Simulation summary

At the HSE06 level, a threefold-coordinated As with a dangling bond (bonded to one Al, one Ga and one In) near the interface of Al₂O₃ on As-terminated (001) In₀.₅Ga₀.₅As (1.0 Å into the In0.5Ga0.5As from interface 2, the lower As-terminated (001) face of In0.5Ga0.5As against Al2O3, total charge 0, reaction: As-H + HCl → As-Cl + H2) (remark: one path at one site in one model; an end point may not be fully relaxed; more than one step, with one saddle converged; not checked against measurements) shows an energy of the transition state relative to the neutral passivated site alone and HCl in the gas of 1.70 eV.